Computed values

| Formula | Symmetry | System | Theory | Remark | Result |
|---|---|---|---|---|---|
| amorphous 1:2:1 indium-gallium-zinc oxide | - | Zn atom (bonded to 5 O; to 4 O without the defect; 3.97 Å from the defect) at an O vacancy (charge 0; the missing O was bonded to 1 In, 1 Ga and 1 Zn; nearest metals Ga at 1.6 Å, Zn at 1.8 Å, In at 2.5 Å, Zn at 3.2 Å and Ga at 3.3 Å) | LAK on r2SCAN geometries | such values missed their lab check; a learned potential made the glass | ⁶⁷Zn quadrupole coupling constant (C_Q) -20.7 MHz |
| cubic RuSi (ruthenium monosilicide) | Pm-3m, cubic | unsupported (110) film with a thickness of 1.86 nm, made, 9 atomic layers, 300 K, current along [001] | PBEsol + non-self-consistent spin-orbit coupling on rescaled r2SCAN geometries | not checked against measurements | conductance per unit width in the ballistic limit 15.5 G₀/nm; G_ballistic/A 0.649 ×10¹⁵ S/m²; ballistic conductance per area normalized to the bulk value 1.48; ratio of electrical conductivity to that of the bulk for a common constant relaxation time 1.02 |
| SiH adsorbate on Rh(100) | - | - | rev-vdW-DF2 | - | shortest adsorbate-to-substrate Si–Rh bond distance 2.39 Å; intramolecular Si–H bond length of the adsorbed species 1.50 Å |
| metal–ferroelectric–metal stack (P4mm PbZr0.5Ti0.5O3 (001) film, RuO2 (101) electrodes with O termination, short-circuited) | - | 11 cation planes thick, ending in (Zr,Ti)O2, ordered alloy, rutile RuO2 strained to fit the film, abrupt single-domain model | spin-polarized r2SCAN+rVV10 on geometries relaxed without spin | the same calculation in HSE06 missed its lab check; the electrode is strained by up to 5.5%; an electrode reconstructed; sensitive to spin | electron injection barrier at the electrode from which the polarization points away 2.34 eV; electron Schottky barrier height with polarization pointing toward the interface 1.06 eV; depth of the valence-band maximum below the electrode Fermi level (P away from the interface) 0.50 eV; hole Schottky barrier height with polarization pointing toward the interface 1.77 eV |
| the reaction Ru(EtCp)(dmpd)* → Ru(dmpd)* + (EtCp)* on Ru(10-15) precovered with 1.2 dmpd per nm² | - | 1.69 nm² cell, dmpd: 2,4-dimethylpentadienyl | harmonic transition-state theory on r2SCAN+rVV10//rev-vdW-DF2 | the same calculation in rev-vdW-DF2 missed its lab check on clean surfaces' barriers; the barrier may be far too high, as the path may not begin at the reactant's lowest pose; may be too fast, as any rise to the separated fragments isn't counted | log10 of the rate constant of the forward reaction in s⁻¹ at 200 °C 5.3; log10 of the rate constant of the forward reaction in s⁻¹ at 300 °C 6.7; log10 of the rate constant of the forward reaction in s⁻¹ at 400 °C 7.6; log10 of the reactive sticking coefficient at 300 °C, neglecting site blocking by the layer 0.0 |
| product complex of the gas-phase ligand exchange NiCl2 + Al(N(CH3)2)3 → Ni(N(CH3)2)Cl + Al(N(CH3)2)2Cl | - | triplet | PW6B95-D3(BJ)//ωB97X-D3(BJ) (ωB97X-V for some structures) | not checked against measurements | relative enthalpy ΔH at 298 K (isolated reactants taken as zero) -234.5 kJ mol⁻¹ |
| clean (0001) surface of β-Si3N4 | - | O atom (in C4H10AlO; bonded to C and Al, and to Si of the surface) of the adsorbed product of the step AlMe2(OiPr) → AlMe(OiPr)* + Me*, coverage 0.67 per nm² | HSE06 ΔSCF on r2SCAN+rVV10 geometries | not checked against measurements; the surface is metastable, as it has a lower form; the product may have lower forms | O 1s core-level shift with respect to O bound to C and Al in gaseous dimethylaluminum isopropoxide 1.59 eV |
| amorphous In2O3 | - | H atom (of a hydroxyl; nearest O at 0.980 and 1.86 Å; its O has In at 2.22 Å (which has 5 O), In at 2.30 Å (6 O), In at 2.38 Å (6 O)) at interstitial H (charge +1; as a hydroxyl; nearest metals In at 2.4 Å, In at 2.6 Å, In at 2.7 Å, In at 2.9 Å and In at 3.0 Å) | HSE06 on r2SCAN geometries | such values missed their lab check, which had only other elements; a learned potential made the glass | quadrupolar coupling C_Q(²H) 0.253 MHz; asymmetry parameter η of the electric field gradient tensor 0.01 |
| amorphous indium zinc oxide with an atomic In:Zn ratio of 5:1 | - | O atom (bonded to 4 In at 2.09 to 2.49 Å) (the higher in coupling of 2 such), defect-free, quenched sample 3 | LAK on r2SCAN geometries | such values missed their lab check; a learned potential made the glass | ¹⁷O quadrupole coupling constant (C_Q) 1.57 MHz |
| orthorhombic ZrO2 (zirconium oxide) | Pca21, orthorhombic | lanthanum incorporated on the zirconium sublattice | DD-RSH-CAM | less sure for a partly filled d or f shell; this method missed its lab check | transition level (+/-) below E_c 4.84 eV |
| Zr(CH3CH(CH2)CH3)Br3 adsorbed on Al-terminated D023-ZrAl3(110) | - | - | optB88-vdW//rev-vdW-DF2 | the same calculation in rev-vdW-DF2 missed its lab check | E_form using solid Zr and HBr, CH4 and H2 gases as references -4.37 eV |
| Al-decorated O vacancy (2 adjacent Hf replaced with 2 Al) in the vicinity of the a-HfO2-on-a-InGaZnO4 interface | - | 5.7 Å into the amorphous HfO2 from interface 1 | TASK | one site in one model; a metastable level in HSE06; the defect moves or rebonds away from this site; includes a wider rearrangement of the stack; the same calculation in HSE06 missed its lab check | defect level (+2/+1) above E_V of a-InGaZnO4 1.09 eV |
| [Cu(NH2OH)3]+ in aqueous media | - | trigonal planar, singlet, ligand bound by 3 amine N, protonated at O on N ×3; ligand, in any protonation state: hydroxylamine | B3LYP-D4/C-PCM with no outer waters | - | largest harmonic wavenumber 3768 cm-1 |
| hydroxylated hexagonal La2O3(0001) with a surface OH concentration of 10.0 × 10¹⁴ cm⁻² | - | reaction O-H* + O-AlMe2* → (O)2AlMe* + CH4 (later ligand exchange; following O-H* + AlMe3 → O-AlMe2* + CH4; the grafted Al is bonded to one O and one OH of the surface), 1.20 nm² cell | ωB97M-V//r2SCAN+rVV10 | not checked against measurements; may be largely strain; other bonds change too | reaction energy with products at infinite separation 0.29 eV; pre-desorption reaction energy (to adsorbed products) 0.06 eV; desorption energy of the gas-phase product 0.23 eV |
| diffusion of the pair of substitutional Zn and a vacancy on Al sites along the Σ5 (310)[001] symmetric tilt grain boundary in L12 Al3Sc | - | - | RPBE | not checked against measurements | E_m along [001] 0.95 eV; E_m along [1-30] 1.95 eV; lowest-direction migration energy relative to bulk 0.02 eV; migration barrier in the easiest direction minus the bulk's, plus the segregation energy -1.11 eV |
| Ti3SiC2 | P63/mmc | Sn on C's site | PBEsol on r2SCAN geometries | not checked against measurements | dissolution energy of Sn with bulk Sn and diamond as reference states 7.13 eV |
| Hf at the coincidence boundary between Mo (110) and TiN (001) | - | one solute atom per 0.84 nm², matched at 12:10 surface cells, rotated by 26.2°, TiN strained by -1.9% and -4.1% | DFT (PBEsol) | not checked against measurements; an idealized interface, with no sites tried inside the TiN | E_seg at the most favorable segregation site, relative to a substitutional site in bulk Mo (negative if bound) -0.59 eV |
| N on O's site near the interface of amorphous HfO2 on amorphous InGaZn4O7 | - | 0.8 Å into the amorphous InGaZn4O7 from interface 2, at a site bonded to 1 Hf + 1 In + 2 Zn | HISS | one site in one model; a metastable level in HSE06; the glass itself may hold the carrier; includes a wider rearrangement of the stack; the same calculation in HSE06 missed its lab check | defect level (+1/0) above E_V of a-InGaZn4O7 2.80 eV |
| Si dangling bond backed by three Si atoms near the interface of SiO2 on Si0.75Ge0.25(001) under strain to Si | - | 0.8 Å into the Si0.75Ge0.25 from interface 2, total charge +1, reaction: Si-H → H in one of that atom's back bonds | HISS | one path at one site in one model; the same calculation in HSE06 missed its lab check | E_TS relative to neutral passivated site + hole at Si0.75Ge0.25 VBM 1.85 eV |
| BP (F-43m) with S on 1.56% of the P sites (6.7×10²⁰ cm⁻³) | - | periodic array of neutral dopants, at the undoped r2SCAN lattice, no spin-orbit coupling | TASK on r2SCAN geometries | not checked against measurements | E_F − E_CBM of the pure host at equal electron concentration with a homogeneous compensating background charge 0.199 eV |
| isolated Mn adatom on Ni(111) under 1.5% biaxial tensile strain | - | - | RPBE | - | d_TS(ad–Ni), shortest, lowest-barrier hop 2.35 Å; adatom z coordinate at the saddle point of the easiest hop, with the clean surface's topmost atom at z = 0 1.89 Å; net Bader charge at the saddle point of the lowest-energy hopping path 0.51 e; abs(m_s) of the adatom from Hirshfeld partitioning, saddle point of the lowest-barrier hop 4.40 μB |
| amorphous 4:1:1 indium-gallium-zinc oxide | - | O atom (bonded to 4 In; 2.86 Å from the defect) at an O vacancy with one H 4.0 Å away (charge -1; as H on metal; the missing O was bonded to 4 In; the metals nearest to the vacant site are In at 1.7 Å, In at 1.9 Å, In at 2.0 Å, Zn at 3.7 Å and Ga at 3.8 Å) | LAK on r2SCAN geometries | such values missed their lab check; a learned potential made the glass; metals trap two of the electrons, and in HSE06 such forms are almost never as stable as charge +1; the sign means little, as η is near 1 | ¹⁷O quadrupole coupling constant (C_Q) -2.46 MHz |
| N_O near the a-HfO2/a-InGa3Zn2O8 interface | - | 1.5 Å into the amorphous InGa3Zn2O8 from interface 1, at a site bonded to 2 Ga + 1 Hf | HISS | one site in one model; shallow levels aren't counted; a nearby site is lower; a lower state of another sort isn't counted; includes a wider rearrangement of the stack; a more oxidized form may be more stable; its depth differs with its charge | most stable defect charge state with the Fermi energy at the amorphous InGa3Zn2O8 valence-band edge 5 e; equilibrium defect charge in the n-type limit, E_F = E_C of amorphous InGa3Zn2O8 -1 e |
| Hf0.5Zr0.5O2/SiO2/Si(001) | - | interstitial H (charge -1; 7.4 Å into the Si from the Si/SiO2 interface at the channel's lower face; nearest its centre are H at 0.0 Å, Si at 1.7 Å and Si at 2.4 Å) in a stack | PBEsol on HSE06 geometries | atoms' shifts narrowly missed their lab check; one small model of the interface | average initial-state Si 2p BE shift due to the defect for 2 atoms 2.9 Å from its center -0.23 eV; initial-state Si 2p binding energy shift due to the defect, for a single atom 4.2 Å from the defect centre -0.49 eV; initial-state Si 2p binding energy shift due to the defect, for a single atom 4.3 Å from the defect centre -0.22 eV; initial-state contribution to the defect-induced Si 2p binding-energy shift ΔE_B, averaged over 2 atoms 4.4 Å from the defect center (algebraically lower of 2 distinct shifts at that distance) -0.21 eV; defect-induced initial-state Si 2p binding-energy shift for one atom 4.4 Å from the defect center (higher-valued of 2 site types at that distance) -0.17 eV; initial-state Si 2p binding energy shift due to the defect, for a single atom 4.5 Å from the defect centre -0.19 eV |